Simulation summary

According to revPBE, Pb2TiSnO6 [No. 38] has an effective mass of electrons of 0.38 m0.

According to GGA-PBE, GdGa2AlO6 [No. 8] has an effective mass of electrons of 0.30 m0.

According to r²SCAN+rVV10, monoclinic Ga2S3 [No. 9] has an effective mass of electrons of 0.26 m0.

According to r²SCAN, ordered InP0.375As0.625 [No. 3] has an effective mass of electrons of 0.03 m0.

According to r²SCAN, CrO [P42/mmc] (+1.6% biaxial strain in the (001) plane) (remark: doubtful) has an effective mass of electrons of 0.99 m0.

At the GGA-PBE level, a sheet of Bi2InSbSe6 shows an effective mass of electrons of 0.19 m0.

At the LDA level, Mg5CdO6 [Cm] (on the lattice of Mg5ZnO6) shows an effective mass of electrons of 0.34 m0.

At the GGA-PBEsol level, Ge2SiN4 [No. 122] shows an effective mass of electrons of 0.31 m0.

At the MS2 level, a sheet of TiSn2S3Se3 shows an effective mass of electrons of 0.40 m0.

According to r²SCAN, Na2O [No. 224] has an effective mass of electrons of 0.31 m0.

At the r²SCAN level, ordered Rb0.5Na0.5LiO [No. 31] shows an effective mass of electrons of 0.49 m0.

According to rSCAN, monoclinic wolframite ScNbO4 (-1% biaxial strain parallel to (001)) has an effective mass of electrons of 1.71 m0.